Calculated properties

According to SevenNet-0 (machine-learned potential), the (100) facet of Hf3Si2 (No. 127) (14.0 Å thick film) has a surface energy σ of 2.4 J/m^2.